Computed values

## AgAl (R-3m)
MACE-MPA-0 (machine-learned potential) results
mean atomic volume: 16.8 Å3/atom

## cubic spinel germanium nitride
MS2 results
remark: doubtful: it includes the strain energy of another functional's geometry
E_form: -0.09 eV per atom
experiment: Ge3N4 (phase not stated): formation enthalpy -61.9 kJ/mol (298 K)

## CoPd (P-6m2), +0.75% [0001] uniaxial strain
r²SCAN results
density of states within about 0.2 eV of the Fermi energy: 0.948 states/eV per atom
average Fermi velocity: 3.637 10⁵ m/s
degree of spin polarisation around EF: -73.61 %
largest on-site spin moment: 2.115 μB
elastic strain energy: 0.652 meV per atom
σ_uniaxial (tensile > 0): 2.072 GPa
experiment: unstrained CoPd (phase not stated): ordered moment 2 μB (for Co, neutron diffraction)

## SnSi2O6 (C222)
PBE results
mean atomic volume: 16.7 Å3/atom

## Be2GaN2Cl (P-6m2), same cell size and shape as Be2LuN2Cl
PBEsol results
remark: doubtful
directional harmonic mean hole mass ⟨1/mh*⟩⁻¹: 0.865 mₑ

## W4SSe7 (Cm), +1.5% uniaxial strain along [100]
r2SCAN+rVV10 results
mean atomic volume: 20.7 Å3/atom

## α-magnesium hydride, external pressure of 8 GPa
PBE0 results
computed Eg (direct): 6.787 eV

## B3AsSb2 (P3m1)
PBE results
density: 5.741 g/cm³
mean NN distance: 2.182 angstrom
length of lattice vector a: 3.616 angstrom
unit cell dimension c: 17.93 angstrom
B-site bond length averaged over the 4 nearest neighbours: 2.224 angstrom